Calculated properties

A substitutional S impurity at the As site in In<sub>4</sub>P<sub>2</sub>AsSb (I-42m) (1 in every 4 substituted) was studied in HSE06 (remark: doubtful: it includes the strain energy of another functional's geometry), where its ΔE<sub>sub</sub> equals 0.38 eV.
Within PBEsol, the (11-20) face of Pt<sub>2</sub>Al<sub>3</sub> intermetallic (P-3m1) (4.2 Å thick film) is found to have a surface energy per unit area of 1.61 J/m².
Within r2SCAN, the thallous nitrite(10-10) surface (P3<sub>1</sub>21) (6.4 Å thick film) is found to have an ionization potential of 5.42 eV.
A substitutional Mg impurity at the P site in a sheet of AgP<sub>2</sub>VS<sub>6</sub> (1 in every 4 substituted) was studied in PBEsol (remark: not the ground state; doubtful: the moment doesn't fit the electron count, so bands are partly filled on this k-mesh), where its average DOS within approximately ±0.4 eV of the Fermi level equals 0.334 states/eV per atom, its spin polarization near the Fermi level equals 23.03 %, its cell spin magnetic moment equals 2.329 μB and its maximum atom-resolved spin moment equals 1.243 μB.
The (010) face of Co₂CuSrF₈ (Cmmm) (slab thickness = 7.2 Å) was studied in r2SCAN+rVV10, where its conduction band minimum below the vacuum level equals 5.51 eV.
A two-dimensional structure of Sn<sub>3</sub>S<sub>4</sub>Se<sub>2</sub> was studied in SCAN, where its ionization potential equals 6.53 eV.
InSbS (C2/m) was studied in HSE06+D3, where its theoretical smallest valence-to-conduction band gap at the same k-point equals 2.135 eV and its hole effective mass m<sub>h</sub>* harmonically averaged over directions equals 0.673 mₑ.
Within HSE12, a substitutional Pt impurity at the Ni site in a sheet of tin nickel fluoride Sn<sub>2</sub>NiF<sub>6</sub> (1 in every 4 substituted) (remark: doubtful: a missing or small moment may come from starting with too little spin, or none) is found to have a cell spin magnetic moment of 4 μB.
Within HISS, SrCa3Zn2 (P4mm) is found to have an average DOS within approximately ±0.2 eV of the Fermi level of 0.681 states/eV per atom.
A neutral Cu-on-Au antisite (10-fold site) in Au2Cu2Sn (I4mm) (25-atom cell, from the pure elements) was studied in HSE06 (remark: doubtful: it includes the strain energy of another functional's geometry), where its defect formation enthalpy ΔH<sub>f</sub> equals 0.38 eV.
The (100) face of magnesium nickel phosphide MgNiP (P4/nmm) (11.3 Å thick film) was studied in r2SCAN, where its theoretical band gap equals 0.00 eV.
Within BEEF-vdW, NbTi<sub>2</sub>CN<sub>2</sub> (I4mm) is found to have an average DOS within approximately ±0.2 eV of the Fermi level of 0.333 states/eV per atom.